First-principles data

compound, space group, case, functional, result
Ge1 Ni7, P-6m2, "+3.6% biaxial strain parallel to (0001), zero out-of-plane strain", PBEsol, mean distance to the nearest neighbour 2.501 Å; shortest distance from Ge to its first shell of neighbours 2.519 Å; longest distance from Ge to its first shell of neighbours 2.558 Å
Mg2 Pb1 Ti1, P4/mmm, in the Mg2TiHg lattice, r²SCAN, mean distance to the nearest neighbour 2.963 Å; mean distance from the Pb site to its 12 nearest neighbours 3.001 Å
Nb3 Ru1, Cmcm, "+3% biaxial strain parallel to (001), zero out-of-plane strain", r²SCAN, mean distance to the nearest neighbour 2.815 Å; shortest distance from Nb to its first shell of neighbours 2.810 Å; longest distance from Nb to its first shell of neighbours 2.879 Å
Mn4 Nb1 Ti3, Pmmm, "[010], [100] shear strain component = +4.5%", r²SCAN, mean distance to the nearest neighbour 2.533 Å; shortest distance from Mn to its first shell of neighbours 2.533 Å; longest distance from Mn to its first shell of neighbours 2.643 Å